DFT results

Task: estimate the PBE+D3(BJ) result for tetragonal NaZnAs (P4/nmm).
Answer: formation energy -0.45 eV/atom

Q: What does MACE-MPA-0+D3(BJ) (machine-learned potential) give for Sb2OSe2 (P4/nmm)?
A: The formation energy is -0.66 eV/atom.

Task: estimate the SevenNet-0 (machine-learned potential) result for hexagonal NbMoPt$_{6}$ (P$\bar{6}$m2).
Answer: formation energy -0.50 eV/atom

Q: What does revPBE give for rhombohedral InGaSbAs (R3m)?
A: The formation energy is -0.16 eV/atom.

Q: What does DFT (LDA) give for orthorhombic LaTaCoAu (Amm2) (remark: doubtful: it includes the strain energy of another functional's geometry)?
A: The formation energy is -0.02 eV/atom.

Q: What does rev-vdW-DF2 give for monoclinic PtWSe$_{4}$ (P2/m)?
A: The formation energy is -0.20 eV/atom.

Q: What does PET-OMat-S (machine-learned potential) give for orthorhombic Ru$_{3}$Al (Immm)?
A: The formation energy is -0.14 eV/atom.

Q: What does DFT (LDA) give for TaWNbP3 (P3m1)?
A: The formation energy is -0.89 eV/atom.